compound & space group & system & functional & remark & result \\
\hline
tetragonal Pb2HfRuO6 & I4/m, tetragonal & - & GGA-PBEsol & - & density of states within about 0.2 eV of the Fermi level 0.301 states/eV per atom; spin polarisation near the Fermi level -84.85 %; largest spin moment on one atom 1.350 μB \\
rhombohedral Ir6GeAs & R-3m, rhombohedral & - & revPBE & - & density of states within about 0.2 eV of the Fermi level 0.793 states/eV per atom \\
trigonal PbSiSb2 & P3m1, trigonal & in the unit cell of PbSiBi2 & r²SCAN & - & density of states within about 0.2 eV of the Fermi level 0.267 states/eV per atom; mean Fermi velocity 7.476 10⁵ m/s \\
SnGe & P63mc & - & rev-vdW-DF2 & doubtful & density of states within about 0.2 eV of the Fermi level 0.048 states/eV per atom \\
cubic Na3Hg & Fm-3m, cubic & under 1.5 GPa & GGA-PBEsol & - & density of states within about 0.2 eV of the Fermi level 0.402 states/eV per atom; mean Fermi velocity 8.172 10⁵ m/s \\
WTaSe3Te & P3m1 & +2.4% biaxial strain in the (0001) plane & r²SCAN & - & density of states within about 0.2 eV of the Fermi level 0.454 states/eV per atom \\
cubic AgZnAs & F-43m, cubic & - & PBE+D3 & - & density of states within about 0.2 eV of the Fermi level 0.126 states/eV per atom \\
hexagonal PtVSi & P6_3/mmc, hexagonal & - & rSCAN & - & density of states within about 0.2 eV of the Fermi level 0.594 states/eV per atom; spin polarisation near the Fermi level 40.59 %; largest spin moment on one atom 2.044 μB \\